Formula & Symmetry & System & Functional & Remark & Substitution energy [eV] \\
\hline
trirutile Ta$_{2}$VO$_{6}$ & - & substitutional Se on the O site (Se$_{\mathrm{O}}$) (site 2 of 2), 1 out of 24 & r2SCAN+rVV10 & not the ground state; doubtful: it includes the strain energy of another functional's geometry & 6.26 \\
K2SiP2 & Ibam & In substituting for Si, 1 in 6 & vdW-DF-cx & doubtful: it includes the strain energy of another functional's geometry & 1.30 \\
AuI & Cmme & substitutional Cl on the I site (ClI), 1 out of 16 & r2SCAN+rVV10 & doubtful: it includes the strain energy of another functional's geometry & -0.11 \\
NbS$_{3}$-I & - & substitutional Si on the S site (SiS) (site 4 of 6), 1 out of 24 & DFT-HSE06 & doubtful: it includes the strain energy of another functional's geometry & 2.78 \\